tetragonal ZnAuPt [I4mm] was studied in HISS, where its density of states within about 0.2 eV of the Fermi energy equals 0.207 states/eV per atom and its Fermi-surface average of v_F equals 12.82 10⁵ m/s. Within LDA, tetragonal Al2Mn [P4/mmm] (in the unit cell of MnGa2) is found to have a density of states within about 0.2 eV of the Fermi energy of 0.872 states/eV per atom, a Fermi-surface average of v_F of 2.820 10⁵ m/s, a spin polarization near E_F of 31.06 % and a max. atomic spin moment m_s of 0.594 μ_B. Within HSEsol+SOC, hexagonal Pd2La2GeAs [P-6m2] (at p = 1 GPa) is found to have a density of states within about 0.2 eV of the Fermi energy of 0.465 states/eV per atom. Within r2SCAN, hexagonal GaV4GeC2 [P-6m2] is found to have a density of states within about 0.2 eV of the Fermi energy of 0.503 states/eV per atom. Within PBEsol, tetragonal Ni2ScYMg [I-4m2] (in the unit cell of MgYScPt2) is found to have a density of states within about 0.2 eV of the Fermi energy of 0.896 states/eV per atom. Within PBEsol, orthorhombic OsTi3 [Immm] is found to have a density of states within about 0.2 eV of the Fermi energy of 1.089 states/eV per atom, a Fermi-surface average of v_F of 2.777 10⁵ m/s, an arithmetic mean of the Voigt and Reuss shear moduli of 85.95 GPa, an E_Hill of 220.6 GPa, a Poisson's ratio from the Hill-averaged bulk and shear moduli of 0.283 and a longitudinal wave velocity of the polycrystalline aggregate of 5.603 km/s. Within optB88-vdW, tetragonal ZnAuPd [I4mm] is found to have a density of states within about 0.2 eV of the Fermi energy of 0.309 states/eV per atom, a Fermi-surface average of v_F of 8.626 10⁵ m/s, a directionally averaged bare plasma frequency of 6.785 eV, an unscreened plasma energy in the basal plane of 6.450 eV, a bare c-axis plasma frequency ω_p,c of 7.409 eV and a ρ_0λ averaged over transport directions of 10.90 10⁻¹⁶ Ω m². cubic AlMg3 [Fm-3m] was studied in LDA, where its density of states within about 0.2 eV of the Fermi energy equals 0.394 states/eV per atom and its Fermi-surface average of v_F equals 11.52 10⁵ m/s. hexagonal TiS [P6_3/mmc] ((10-10) in-plane biaxial strain of -2.4%) was studied in HISS (remark: doubtful: the average over energy may be far from the value at the Fermi level itself, and can even change the other way), where its density of states within about 0.2 eV of the Fermi energy equals 0.300 states/eV per atom. Within PBEsol, hexagonal AgCo3Mo2 [P-6m2] (in the unit cell of Mo2Co3Ni) is found to have a density of states within about 0.2 eV of the Fermi energy of 0.901 states/eV per atom. Within LDA, rhombohedral AlPd2La [R-3m] is found to have a density of states within about 0.2 eV of the Fermi energy of 0.538 states/eV per atom and a Fermi-surface average of v_F of 5.241 10⁵ m/s. Within MS-PBEl, MnP-type NiSi [Pnma] (under biaxial strain of +2% in the (100) plane, other dimensions fixed) (remark: doubtful) is found to have a density of states within about 0.2 eV of the Fermi energy of 0.242 states/eV per atom. Na2AuF [R-3m] was studied in PBEsol, where its density of states within about 0.2 eV of the Fermi energy equals 0.175 states/eV per atom and its Fermi-surface average of v_F equals 9.088 10⁵ m/s. tetragonal RhTiHf2 [P4/mmm] was studied in PBEsol, where its density of states within about 0.2 eV of the Fermi energy equals 1.241 states/eV per atom, its arithmetic mean of the Voigt and Reuss shear moduli equals 57.00 GPa, its E_Hill equals 151.5 GPa, its elastic stiffness constant C11 equals 212.1 GPa, its elastic stiffness constant C12 equals 123.7 GPa and its elastic stiffness constant C13 equals 117.1 GPa. Within HSE06, WPd2 [Immm] is found to have a density of states within about 0.2 eV of the Fermi energy of 0.409 states/eV per atom, a Fermi-surface average of v_F of 6.645 10⁵ m/s, an arithmetic mean of the Voigt and Reuss shear moduli of 119.8 GPa, an E_Hill of 312.7 GPa, a Poisson's ratio from the Hill-averaged bulk and shear moduli of 0.305 and a longitudinal wave velocity of the polycrystalline aggregate of 5.348 km/s. Within optB88-vdW, Sb3Ga2As5 [R3m] is found to have a density of states within about 0.2 eV of the Fermi energy of 0.221 states/eV per atom.